Calculated properties

formula & symmetry & method & remark & result \\
\hline
ScHfCu2Ge2 & P3m1 & r2SCAN & metallic, and in good metals electrons carry most of the heat & K/μ 1.63; speed of longitudinal sound waves 5.17 km/s; v$_t$ 3.01 km/s; Debye sound velocity v$_D$ 3.33 km/s; characteristic Debye temperature Θ 394 K; lower limit of lattice thermal conductivity 0.98 W/(m·K) \\
C$_{12}$H$_{17}$NS$_2$ & P2$_1$ & r2SCAN+rVV10 shifted to the HSE06 gap & - & refractive index at 42° from [001] at a wavelength of 589 nm 1.76; real part of the refractive index for E ∥ b at 589 nm 1.78; index of refraction at 26° to the a-axis for a wavelength of 589 nm 1.92 \\
Ce1 Mn1 O8 P2 & P-3m1 & r2SCAN+U & - & cerium 5d occupation number per atom 1.3; band center ε_5d − E$_{VBM}$ of occupied Ce states -4.42 eV; cerium 4f occupation number per atom 0.9; band center ε_4f − E$_{VBM}$ of occupied Ce states -2.22 eV; manganese 3d occupation number per atom 5.1; band center ε_3d − E$_{VBM}$ of occupied Mn states -1.99 eV \\
H8 Pu2 Sr1 & C2/m & r2SCAN & - & electron effective mass along a direction 19° from [001] 18 mₑ; effective mass of electrons along the crystallographic b axis 20 mₑ \\
Ir2CoSi & Cmcm & r2SCAN & - & cell volume per atom 13.0 Å3/atom \\
Br3 Ce1 I1 & C2/m & HSE06 & - & calculated VBM–CBM gap 1.64 eV \\
Cu1 Pd4 Sb1 & C2/m & r2SCAN & - & interband imaginary permittivity ε″ at 0.5 eV 85; interband imaginary permittivity ε″ at 0.75 eV 46; interband imaginary permittivity ε″ at 1 eV 34; interband imaginary permittivity ε″ at 1.25 eV 27; interband imaginary permittivity ε″ at 1.5 eV 20; interband imaginary permittivity ε″ at 2 eV 15 \\
Mn1 Mo3 Nb4 & P4/mmm & r2SCAN & - & mean Bader basin volume V$_{Bader}$ of Nb 15.4 Å³; mean Bader basin volume V$_{Bader}$ of Mo 18.2 Å³; mean Bader basin volume V$_{Bader}$ of Mn 15.2 Å³ \\